DFT results

Crystal  Space group  System  Functional  Volume [Å3/atom]
Cd4Zn4S5Se3  P3m1  -  PET-MAD-S 1.6 (machine-learned potential)  23.6
rhombohedral CdPbF$_{6}$  No. 148  (0001)-plane biaxial strain: +3%  DFT (LDA)  14.3